Simulation summary

crystal	symmetry	case	functional	result
IrPtNiSi3	Pmm2	on the lattice of CoPtNiSi3	optB88-vdW	average DOS within approximately ±0.2 eV of the Fermi level 0.458 states/eV per atom
Sc3Ni2Cd	P4/mmm	-	MS1	average DOS within approximately ±0.2 eV of the Fermi level 0.712 states/eV per atom
CoCuAs	P4/nmm	-	SCAN	average DOS within approximately ±0.2 eV of the Fermi level 0.631 states/eV per atom; spin polarisation near the Fermi level 33.85 %; maximum local spin moment 0.491 μ_B
Fe3CoPt4	P4/mmm	-	N12	average DOS within approximately ±0.2 eV of the Fermi level 0.790 states/eV per atom; spin polarisation near the Fermi level -51.23 %; maximum local spin moment 2.757 μ_B
Ga4NP2As	Pmm2	-	r2SCAN+D4	average DOS within approximately ±0.2 eV of the Fermi level 0.014 states/eV per atom
Ge2SnSe2Te2	C2/m	-	vdW-DF-cx	average DOS within approximately ±0.2 eV of the Fermi level 0.400 states/eV per atom
GePbC	I41md	-	HSE12	average DOS within approximately ±0.2 eV of the Fermi level 0.388 states/eV per atom
CsWSO6	P312	-	DFT (r2SCAN)	average DOS within approximately ±0.2 eV of the Fermi level 0.223 states/eV per atom